First-principles data

Nd₃CuGa₃ (201̄) in #12 was studied in RPBE, where its adsorption energy of H by RPBE equals -0.29 eV, its adsorption energy of CH3 by RPBE equals 0.66 eV and its adsorption energy of H less that of CH3 by RPBE equals -0.96 eV.
Within RPBE, MnP-type PdGe (011) in #62 is found to have an adsorption energy of H by RPBE of 0.03 eV.